DFT results

Task: estimate the PW91 result for orthorhombic ordered Ti3Ta0.5Nb0.5Si4 (space group Cmmm) (remark: doubtful: it includes the strain energy of another functional's geometry).
Answer: ΔH_mix relative to Ti3TaSi4 (Pmmm) and Ti3NbSi4 (Pmmm) 0.007 meV atom⁻¹